First-principles data

Formula & Symmetry & System & Theory & Remark & Result \\
\hline
La2Ni3 & Cmce & +2% uniaxial strain along [001] & DFT-r2SCAN & - & density of states within about 0.2 eV of the Fermi level 0.803 states/eV per atom; energy relative to the unstrained cell 0.828 meV/atom; uniaxial stress, positive in tension 0.691 GPa \\
CsCl-type cobalt monosilicide & #221 & +0.5% uniaxial strain along [111] & OFR2 & - & density of states within about 0.2 eV of the Fermi level 0.784 states/eV per atom; mean Fermi velocity 2.324 10⁵ m/s; spin polarisation near the Fermi level -67.14 %; largest spin moment on one atom 0.701 μB; energy relative to the unstrained cell 0.141 meV/atom; uniaxial stress, positive in tension 1.183 GPa \\
NbPtNi2Al4 & #160 & - & DFT-HSE06 & - & density of states within about 0.2 eV of the Fermi level 0.294 states/eV per atom \\
Hf5Ir4Co & #123 & - & DFT-PBEsol & not the ground state & density of states within about 0.2 eV of the Fermi level 0.740 states/eV per atom; spin polarisation near the Fermi level -2.24 %; largest spin moment on one atom 1.298 μB \\
Mg2Ti4CN & #164 & on the lattice of Mg2Zr4CN & DFT-HSE06 & - & density of states within about 0.2 eV of the Fermi level 0.535 states/eV per atom \\
V4N3 & R-3m & on the lattice of Ti4N3 & r2SCAN-L & - & density of states within about 0.2 eV of the Fermi level 0.752 states/eV per atom \\
Y2ZnSb4 & #115 & - & DFT-r2SCAN & - & density of states within about 0.2 eV of the Fermi level 0.309 states/eV per atom \\
TaSn2S2Se4 & #156 & - & r2SCAN+rVV10 & - & density of states within about 0.2 eV of the Fermi level 0.270 states/eV per atom \\